WS$_{3}$ (tungsten trisulphide) (Pm$\bar{3}$m), biaxially strained by +1.5% in the (001) plane
functional: GGA-PBEsol
half-trace of the in-plane stress tensor (compression negative): 3.411 GPa

SrAg$_{4}$Sb$_{2}$ (R$\bar{3}$m), same cell size and shape as SrAg$_{4}$Bi$_{2}$
functional: revPBE
density of states within about 0.2 eV of the Fermi energy: 0.100 states/eV per atom

zinc-blende SiGe (F-43m)
functional: LDA
computed min. direct gap: 1.479 eV

GaAlP2 (P-4m2), +0.5% biaxial strain in the (001) plane
functional: GGA-PBE
lowest zone-center optical phonon frequency (negative if imaginary): 124.3 1/cm
mean electronic dielectric constant ε$_{∞}$: 9.377
long-wavelength index of refraction (isotropic average): 3.062

Ru$_{2}$Pt$_{2}$GeSi$_{3}$ (Pm)
functional: GGA-PBE
theoretical density: 10.54 g/cc
mean NN distance: 2.445 Å
a-axis length: 5.646 Å
lattice parameter b: 3.233 Å
c: 6.464 Å
conventional unit cell angle β: 90.25 °

MnZnHf$_{2}$O$_{6}$ (R3)
functional: GGA-PBE
theoretical density: 7.867 g/cc
mean NN distance: 2.055 Å
a-axis length: 5.405 Å
c: 14.35 Å
average distance from the Hf site to its 6 nearest neighbors: 2.102 Å

Cd2SSe (P-6m2), -1.2% biaxial strain in the (0001) plane
functional: r²SCAN
a-axis length: 3.886 Å
c: 6.629 Å
theoretical density: 6.434 g/cc
mean NN distance: 2.774 Å
distance from cadmium to the closest atom in its first coordination shell: 2.759 Å
first-shell Cd bond distance (max.): 3.417 Å

SnGeO$_{2}$ (P4/nmm), biaxially strained by +3% in the (001) plane
functional: rev-vdW-DF2
lattice strain perpendicular to the (001) planes: -1.772 %

Be3ZnO4 (Amm2)
functional: PBE+U
m$_{h}$* (harmonic average over directions): 1.329 m₀

Mo$_{3}$Ni (Pm$\bar{3}$m)
functional: EAM (force field)
cell volume per atom: 15.8 Å3/atom

InAlPAs (P3m1), -2.4% biaxial strain in the (0001) plane
functional: GGA-PBE
cell volume per atom: 24.0 Å3/atom

Ba$_{2}$SrTi$_{3}$O$_{9}$ (P4mm)
functional: PET-MAD-S 1.6 (machine-learned potential)
cell volume per atom: 12.6 Å3/atom

LaNiAl (Pnma)
functional: GGA-PBE
a-axis length: 7.158 Å
lattice parameter b: 4.205 Å
c: 15.96 Å

TiMoRuAu (F-43m), at 2 GPa
functional: GGA-PBE
density of states within about 0.2 eV of the Fermi energy: 1.356 states/eV per atom
Fermi-surface average of v$_{F}$: 1.944 10⁵ m/s

HfNbTi2Si4 (Pmmm), at 10 GPa
functional: r²SCAN
density of states within about 0.2 eV of the Fermi energy: 0.468 states/eV per atom

CoCuGe$_{2}$ (Pnnm)
functional: PET-OMat-S (machine-learned potential)
cell volume per atom: 14.6 Å3/atom